r²SCAN+rVV10 run on H/Si(111), reaction GeH3SiH3(g) + H* → SiH3* + GeH4(g) (exchange with a surface group; the molecule's Si atom gives one of its own H atoms to the leaving group, and takes the surface's) at a surface Si atom, computational cell spanning 1.15 nm^2 finished: dTS(Si-Si) for the new bond = 3.54 Å, saddle-point distance R(Si···H) of the bond formed in the reaction = 2.19 Å, saddle-point distance R(H···Ge) of the bond formed in the reaction = 1.71 Å, saddle-point distance R(Si···Ge) of the bond broken in the reaction = 2.82 Å, interatomic Si-H distance at the TS for the shorter of two bonds that break = 1.52 Å, interatomic Si-H distance at the TS for the longer of two bonds that break = 1.65 Å